First-principles data

revTPSS gives Sc₂Sb₂Se₃Te₃ (Pm, no. 6) (remark: doubtful: it includes the strain energy of another functional's geometry) a formation energy of -0.84 eV/atom.
DFT-HSE06 predicts that Ge₂Sc₂Se₅ (P-3m1, no. 164) has a computed band gap of 1.20 eV.